Calculations on CsSrInS3 in Cmcm with vdW-DF3-opt2 yield a calculated minimum direct band gap of 1.62 eV.
Calculations on sodium magnesium telluride (Na2MgTe2) in No. 72 with r²SCAN+rVV10 yield a calculated minimum direct band gap of 2.78 eV.